DFT results

Ta2Si/Si(001) stack, with P segregation
functional: r²SCAN with HSE06 band edges
remark: this method failed its lab check
electron barrier: 0.31 eV
hole barrier: 0.81 eV

Mo2S3/3C-SiC(110) stack
functional: r²SCAN with HSE06 band edges
remark: this method failed its lab check
electron barrier: 0.21 eV
hole barrier: 2.01 eV

FeB4/α-Ga2O3(0001) stack
functional: r²SCAN with HSE06 band edges
remark: this method failed its lab check
electron barrier: 0.95 eV
hole barrier: 3.68 eV

Zn(0001) in contact with ZrO2(001) (baddeleyite type)
functional: r²SCAN+rVV10 with HSE06 band edges
electron barrier: 0.76 eV

Mo2B on InP(001)
functional: r²SCAN with HSE06 band edges
remark: this method failed its lab check
electron barrier: 0.34 eV
hole barrier: 0.99 eV

FeGe on GaN(10-10)
functional: r²SCAN with HSE06 band edges
remark: this method failed its lab check
electron barrier: 1.09 eV
hole barrier: 2.06 eV

CuZn/Ge(001) stack
functional: r²SCAN with HSE06 band edges
remark: this method failed its lab check
electron barrier: 0.53 eV
hole barrier: 0.12 eV

1L WSSe (Se side down)/Pd(110) interface
functional: r²SCAN+rVV10 with HSE06 band edges
remark: this method failed a lab check: a barrier's change between two contacts, against spectra
electron barrier: 1.234 eV
hole barrier: 0.696 eV

Fd-3m ZrW2(111) on top of R3m MoS2(0001)
functional: r²SCAN+rVV10 with HSE06 band edges
remark: this method failed a lab check: a barrier's change between two metals on one substrate
electron barrier: 0.70 eV
hole barrier: 0.71 eV

Cu(111) in contact with monoclinic tungsten trioxide-type WO3(−101)
functional: r²SCAN+rVV10 with HSE06 band edges
electron barrier: 0.02 eV

TiIr3/c-BN(001) stack
functional: r²SCAN with HSE06 band edges
remark: this method failed its lab check
electron barrier: 3.78 eV
hole barrier: 2.00 eV

Sb(0001) on Li2SiO3(100) (lithium metasilicate structure)
functional: r²SCAN+rVV10 with HSE06 band edges
electron barrier: 4.33 eV

TiSi2/InP(110) stack
functional: r²SCAN with HSE06 band edges
remark: this method failed a lab check: a barrier's change between two contacts on one III–V crystal; this method failed a lab check: a barrier's change between two nitrides or other such compounds on Si or Ge
electron barrier: 0.22 eV
hole barrier: 1.11 eV

VGe2/BP(001) stack
functional: r²SCAN with HSE06 band edges
remark: this method failed its lab check
electron barrier: 0.91 eV
hole barrier: 1.04 eV

WN on β-Ga2O3(100)
functional: r²SCAN with HSE06 band edges
remark: this method failed its lab check
electron barrier: -0.01 eV
hole barrier: 4.19 eV

Zn/ZnO(10-10) stack
functional: r²SCAN with HSE06 band edges
remark: this method failed its lab check
electron barrier: 0.01 eV
hole barrier: 2.49 eV

monolayer WSi2N4 on Ir(100)
functional: r²SCAN+rVV10 with HSE06 band edges
remark: this method failed a lab check: a barrier's change between two contacts, against spectra
electron barrier: 1.869 eV
hole barrier: 0.825 eV

ScSi on Si(001), with segregated S
functional: r²SCAN with HSE06 band edges
remark: this method failed its lab check
electron barrier: 0.30 eV
hole barrier: 0.82 eV

Er3Si5/InAs(110) stack
functional: r²SCAN with HSE06 band edges
remark: this method failed a lab check: a barrier's change between two contacts on one III–V crystal; this method failed a lab check: a barrier's change between two nitrides or other such compounds on Si or Ge; 4f levels left out
electron barrier: -0.56 eV
hole barrier: 0.81 eV

Ba on GaP(001)
functional: r²SCAN with HSE06 band edges
remark: this method failed a lab check: a barrier's change between two contacts on one III–V crystal; this method failed a lab check: a barrier's change between two nitrides or other such compounds on Si or Ge
electron barrier: 1.23 eV
hole barrier: 1.01 eV

CoSi/Si(110) stack, with Pt segregation
functional: r²SCAN with HSE06 band edges
remark: this method failed its lab check
electron barrier: 0.71 eV
hole barrier: 0.41 eV

Re on GaN(000-1)
functional: r²SCAN with HSE06 band edges
remark: this method failed its lab check
electron barrier: 0.57 eV
hole barrier: 2.58 eV
experiment: Re on GaN: Schottky barrier for electrons 1.06 eV (chemically cleaned, air-exposed surface, C-V)

MnAlGe/β-Ga2O3(100) stack
functional: r²SCAN with HSE06 band edges
remark: this method failed its lab check
electron barrier: 0.06 eV
hole barrier: 4.12 eV

P6_3/mmc Hf(0001) on top of R-3m CdCl2(0001)
functional: r²SCAN+rVV10 with HSE06 band edges
remark: this method failed a lab check: a barrier's change between two metals on one substrate
electron barrier: 0.35 eV
hole barrier: 4.51 eV